Calculated properties

pristine Ru(0001), reaction [CHO2]* + Hf(NMe2)4 → NMe2* + [CHO2]Hf(NMe2)3* (Hf(NMe2)4 = tetrakis(dimethylamido)hafnium) at a full inhibitor layer of HCOOH (bound by HCOOH → CHO2* + ½ H2; 7.6 per nm²), less one molecule per cell,, supercell area of 1.57 nm² by r2SCAN+rVV10 (remark: not checked against measurements) -> reaction energy (from the separated reactants to the adsorbed products) -1.00 eV